DFT results

Ca2NiTe4O10Cl2 (space group P-1), neutral Te vacancy (3-fold site), 38-atom cell
functional: DFT-HSE06
remark: doubtful
computed widest DOS gap near the Fermi level EF: 1.379 eV

Zr2PdCu3In2 (space group P-4m2)
functional: HSEsol
near-Fermi-level density of states (DOS, window half-width ≈ 0.4 eV): 0.214 states/eV per atom